Q: What does GGA-PBEsol give for a Na₂Zn₂S₃(010) slab (P2₁/c) (d_slab = 10.6 Å)?
A: The mean nearest-neighbour (NN) spacing is 2.401 Å, the z_max − z_min of the slab's atomic positions is 9.088 Å and the minimum atomic pair distance r_min is 2.207 Å.

Q: What does GGA-PBEsol give for C15b ZrNi₅?
A: The lattice parameter a is 6.606 Å.
Experiment gives ZrNi5 (F-43m) a = 6.702 Å (C15b).

Task: estimate the r²SCAN+D3(BJ)-ATM result for the neutral point defect V_Ti in KLaTi₂O₆ (Amm2) (cell size N_atoms = 40) (remark: doubtful: the moment doesn't fit the electron count, so bands are partly filled on this k-mesh).
Answer: total spin magnetic moment of the cell 3.797 μB and maximum local spin moment 0.803 μB

Q: What does PET-OMat-S (machine-learned potential) give for the (110) face of thorite (ThSiO₄) (d_slab = 5.0 Å)?
A: The surface energy σ is 1.02 J m⁻².

Task: estimate the r²SCAN result for a ZrTiSi₂(100) slab (Pmn2₁) (d_slab = 5.6 Å).
Answer: density of states within about 0.2 eV of the Fermi energy 0.460 states/eV per atom

Q: What does PBE+D3 give for the neutral point defect V_Ge (next to 1 Ge and 3 Sn) in SnGe (P2₁/m) (24-atom supercell, Sn-rich conditions) (remark: doubtful: it includes the strain energy of another functional's geometry)?
A: The ΔE_f is 1.73 eV.

Q: What does GGA-PBEsol give for a GeSiO₄(100) slab (P-42₁m) (d_slab = 4.3 Å)?
A: The mean nearest-neighbour (NN) spacing is 1.743 Å, the z_max − z_min of the slab's atomic positions is 4.025 Å and the minimum atomic pair distance r_min is 1.705 Å.

Q: What does GGA-PBE give for a SrPtSi(001) slab (P2₁3) (d_slab = 9.8 Å)?
A: The mean nearest-neighbour (NN) spacing is 2.590 Å, the z_max − z_min of the slab's atomic positions is 8.413 Å and the minimum atomic pair distance r_min is 2.297 Å.

Q: What does r²SCAN give for the point defect F_O (site 2 of 4) in CaZn₃O₄ (R3m) (6.25% F-doped)?
A: The lattice parameter a is 3.354 Å, the c-axis lattice parameter is 32.81 Å, the mean distance between the dopant and its 4 nearest neighbours is 2.182 Å and the change in cell volume per atom is 1.946 %.

Q: What does PET-MAD-S 1.6 (machine-learned potential) give for LiNbS3 (R3c)?
A: The atomic volume is 19.4 Å3/atom.

Task: estimate the r²SCAN result for the neutral point defect V_C (site 1 of 3) in Hf₅NbC₆ (P-3m1) (cell size N_atoms = 48).
Answer: average outward displacement of the defect's nearest neighbors 0.073 Å and largest host-atom relaxation distance 0.079 Å

Task: estimate the GGA-PBE result for a neutral Ga vacancy (site 2 of 4) in Ga4Al2P5Sb (P1) (24-atom cell, from the pure elements) (remark: doubtful: it includes the strain energy of another functional's geometry).
Answer: ΔE_f 3.37 eV

Task: estimate the LDA result for a nanosheet of BiSb₅Se₃Te₆ (Cm) (thickness 1 layer).
Answer: ionization potential (IP) 5.25 eV

Task: estimate the HSE result for the neutral point defect V_Li in LiH (Fm-3m) (cell size N_atoms = 54) (remark: doubtful).
Answer: total spin magnetic moment of the cell 0.250 μB and maximum local spin moment 0.015 μB

Task: estimate the PET-OMat-S+D3(BJ) (machine-learned potential) result for the (010) surface of BaSbBr (Fdd2) (5.1 Å film).
Answer: surface energy σ 0.38 J m⁻²

Q: What does GGA-PBEsol give for a FeSb(10-10) slab (P6₃/mmc) (d_slab = 3.4 Å)?
A: The mean nearest-neighbour (NN) spacing is 2.518 Å, the z_max − z_min of the slab's atomic positions is 2.130 Å and the minimum atomic pair distance r_min is 2.474 Å.